DFT results

Q: What does r2SCAN+rVV10 with HSE06 band edges give for R-3 MgPSe3(0001) on Fm-3m Mg2Sn(111)?
A: The VBO (MgPSe3 relative to Mg2Sn) is -2.38 eV and the CBO (MgPSe3 relative to Mg2Sn) is 0.584 eV.

Task: estimate the r2SCAN+rVV10 with HSE06 band edges result for the NiO(100)/LiCoO2(10-14) interface.
Answer: VBO (NiO relative to LiCoO2) 0.201 eV and CBO (NiO relative to LiCoO2) 0.576 eV

Q: What does r2SCAN+rVV10 with HSE06 band edges give for the BaTiF6(10-10)/t-HfO2(001) interface?
A: The VBO (BaTiF6 relative to HfO2) is -2.22 eV and the CBO (BaTiF6 relative to HfO2) is -1.89 eV.

Task: estimate the r2SCAN+rVV10 with HSE06 band edges result for the ZnGa2Se4(100)/GaP(100) interface.
Answer: VBO (ZnGa2Se4 relative to GaP) 0.0793 eV and CBO (ZnGa2Se4 relative to GaP) 0.295 eV

Q: What does r2SCAN+rVV10 with HSE06 band edges give for Pnma La2TiO5(001) on P-4m2 Si3Ge(112) [diamond structure (110)]?
A: The VBO (La2TiO5 relative to Si3Ge) is -3.51 eV and the CBO (La2TiO5 relative to Si3Ge) is 0.756 eV.

Task: estimate the r2SCAN+rVV10 with HSE06 band edges result for the InGaZnO4(11-20)/Pb2ZrTiO6(110) [perovskite (100)] interface.
Answer: VBO (InGaZnO4 relative to Pb2ZrTiO6) -0.692 eV

Q: What does r2SCAN+rVV10 with HSE06 band edges give for the SrMg2Sb2(0001)/InP(110) interface?
A: The VBO (SrMg2Sb2 relative to InP) is 0.538 eV and the CBO (SrMg2Sb2 relative to InP) is 0.450 eV.

Q: What does r2SCAN+rVV10 with HSE06 band edges give for the SrF2(110)/BaTi2O5(10-1) interface?
A: The VBO (SrF2 relative to BaTi2O5) is -2.82 eV and the CBO (SrF2 relative to BaTi2O5) is 2.68 eV.